First-principles data

[r2SCAN+rVV10] MoSSe monolayer (Se side down) contacted by In (101): unrelaxed work of separation W_sep = 0.434 J m-2, interlayer distance = 3.23 angstrom, contact work function = 3.88 eV, sheet-induced vacuum level shift = 1.04 eV
[a dielectric-dependent hybrid+SOC] β-AlGaO₃–β-Ga₂O₃ heterointerface on β-Ga₂O₃(010): ΔE_c (β-Ga₂O₃ relative to β-AlGaO₃) = -1.06 eV, calculated band gap E_g of β-AlGaO₃ = 6.12 eV, calculated band gap E_g of β-Ga₂O₃ = 5.04 eV